DFT results

* Ti2MoAl3 (Cmmm, No. 65), (100) surface, 4.1 Å film: hybrid DFT (HSE06) calculated bandgap energy 0.0 eV
* ordered PdSe0.5S1.5 (P21, No. 4), (100) surface, 11.5 Å film: DFT-PBEsol calculated bandgap energy 0.0 eV
* AgZn4 (C2/m, No. 12), (110) surface, 10.5 Å film: hybrid DFT (HSE06) calculated bandgap energy 0.0 eV
* Ba2NbN3 (C2/c, No. 15), (001) surface, 19.7 Å film: HSE12s calculated bandgap energy 2.8 eV
* IrPdGe (P4/nmm): WC calculated bandgap energy 0.0 eV
* Pt2Au (I4/mmm), (100) surface, 5.6 Å film: hybrid DFT (HSE06) calculated bandgap energy 0.0 eV
* Ta3NbIr5 (Imm2, No. 44): hybrid DFT (HSE06) calculated bandgap energy 0.0 eV
* FeRh2Al3 (P4/mmm): DFT-PBEsol calculated bandgap energy 0.0 eV
* Ta3MoN4 (P2/m, No. 10), (110) surface, 12.5 Å film: DFT (r2SCAN) calculated bandgap energy 0.0 eV
* Sc3HfCu2 (P4/mmm, No. 123), (110) surface, 9.0 Å film: DFT-PBEsol calculated bandgap energy 0.0 eV
* Mg2Rh3In (P4/mmm): r²SCAN+SOC calculated bandgap energy 0.0 eV
* GaAl4N5 (Immm): DD-RSH-CAM calculated bandgap energy 5.5 eV